Ni-Pd-Pt-Cu compound NiPdPtCu in I-4m2 | r2SCAN meta-GGA | avg. Bader charge (Ni): 0.40 e | avg. Bader charge (Pd): -0.17 e | avg. Bader charge (Pt): -0.55 e | avg. Bader charge (Cu): 0.32 e